Computed values

[r²SCAN+U and HSE06] TiV3O8 [Cc]: max. thickness-shear k² = 0.7 %, highest e31,f under substrate clamping = 0.51 C/m2, highest piezoelectric harvester figure of merit = 1.5 GPa
[r²SCAN+rVV10 and r²SCAN] MgCdSeS [R3m]: max. thickness-shear k² = 4.1 %, highest e31,f under substrate clamping = 0.30 C/m2, highest piezoelectric harvester figure of merit = 1.3 GPa
[r²SCAN+rVV10 and PBEsol+U] Mg3MnTe4 [P-4m2]: max. thickness-shear k² = 1.3 %, highest e31,f under substrate clamping = 0.14 C/m2, highest piezoelectric harvester figure of merit = 0.27 GPa
[r2SCAN meta-GGA] Be2GeSiP4 [I-4]: max. thickness-shear k² = 0.3 %, highest e31,f under substrate clamping = 0.16 C/m2, highest piezoelectric harvester figure of merit = 0.3 GPa
[r2SCAN meta-GGA] GaAl3N4 [Cm]: max. thickness-shear k² = 4.5 %, highest e31,f under substrate clamping = 0.87 C/m2, highest piezoelectric harvester figure of merit = 8.7 GPa
[r2SCAN meta-GGA] sulvanite Cu3VS4 [P-43m]: max. thickness-shear k² = 0.7 %, highest e31,f under substrate clamping = 0.13 C/m2, highest piezoelectric harvester figure of merit = 0.3 GPa
[r²SCAN+rVV10 and r²SCAN] Sr2ZnSbP [Cmc21]: max. thickness-shear k² = 0.8 %, highest e31,f under substrate clamping = 0.24 C/m2, highest piezoelectric harvester figure of merit = 0.39 GPa
[r²SCAN and PBEsol+U] MnSc2Se2S2 [Cm]: max. thickness-shear k² = 0.5 %, highest e31,f under substrate clamping = 0.20 C/m2, highest piezoelectric harvester figure of merit = 0.25 GPa
[r2SCAN meta-GGA] zinc blende BeSe [F-43m]: max. thickness-shear k² = 1.5 %, highest e31,f under substrate clamping = 0.27 C/m2, highest piezoelectric harvester figure of merit = 1.1 GPa
[r²SCAN+rVV10 and r²SCAN] HfSeS [P3m1]: max. thickness-shear k² = 0.2 %, highest e31,f under substrate clamping = 0.21 C/m2, highest piezoelectric harvester figure of merit = 0.16 GPa
[r2SCAN meta-GGA] Pb5ZrTi4O15 [Cmm2]: max. thickness-shear k² = 29.4 %, highest e31,f under substrate clamping = 3.07 C/m2, highest piezoelectric harvester figure of merit = 21.2 GPa
[r²SCAN+rVV10 and r²SCAN] hexagonal CdS: max. thickness-shear k² = 6.8 %, highest e31,f under substrate clamping = 0.53 C/m2, highest piezoelectric harvester figure of merit = 3.3 GPa
[r²SCAN+rVV10 and r²SCAN] Ag2ZnSnTeS3 [Cm]: max. thickness-shear k² = 1.9 %, highest e31,f under substrate clamping = 0.30 C/m2, highest piezoelectric harvester figure of merit = 1.0 GPa
[r2SCAN meta-GGA] RuGe4P4 [P1]: max. thickness-shear k² = 0.2 %, highest e31,f under substrate clamping = 0.24 C/m2, highest piezoelectric harvester figure of merit = 0.34 GPa
[r2SCAN meta-GGA] ZnAl2S4 [I-42m]: max. thickness-shear k² = 0.8 %, highest e31,f under substrate clamping = 0.18 C/m2, highest piezoelectric harvester figure of merit = 0.48 GPa
[r2SCAN meta-GGA] Ba2ZrTiN4 [P4mm]: max. thickness-shear k² = 3.9 %, highest e31,f under substrate clamping = 1.03 C/m2, highest piezoelectric harvester figure of merit = 5.4 GPa
[r²SCAN+rVV10 and r²SCAN] ZnInAlSe4 [I-4]: max. thickness-shear k² = 1.7 %, highest e31,f under substrate clamping = 0.23 C/m2, highest piezoelectric harvester figure of merit = 0.66 GPa
[r2SCAN meta-GGA] Sr2Ag2TeSeF2 [P4mm]: max. thickness-shear k² = 0.0 %, highest e31,f under substrate clamping = 0.05 C/m2, highest piezoelectric harvester figure of merit = 0.02 GPa
[r²SCAN+U and HSE06] CuNiV4O12 [C2]: max. thickness-shear k² = 0.6 %, highest e31,f under substrate clamping = 0.23 C/m2, highest piezoelectric harvester figure of merit = 0.5 GPa
[r²SCAN+rVV10 and r²SCAN] orthorhombic GeS2 [Fdd2]: max. thickness-shear k² = 0.8 %, highest e31,f under substrate clamping = 0.08 C/m2, highest piezoelectric harvester figure of merit = 0.13 GPa
[r2SCAN meta-GGA] MgBeO2 [Pna21]: max. thickness-shear k² = 17.8 %, highest e31,f under substrate clamping = 1.59 C/m2, highest piezoelectric harvester figure of merit = 31.8 GPa
[r²SCAN+rVV10 and r²SCAN] W2Se3S [P-6m2]: max. thickness-shear k² = 0.0 %, highest e31,f under substrate clamping = 0.00 C/m2, highest piezoelectric harvester figure of merit = 0 GPa
[r²SCAN and PBEsol+U] Zn2Fe2OTe3 [P-4m2]: max. thickness-shear k² = 4.3 %, highest e31,f under substrate clamping = 0.53 C/m2, highest piezoelectric harvester figure of merit = 1.9 GPa
[r²SCAN+U and HSE06] FeV3O8 [Cm]: max. thickness-shear k² = 1.0 %, highest e31,f under substrate clamping = 0.60 C/m2, highest piezoelectric harvester figure of merit = 1.4 GPa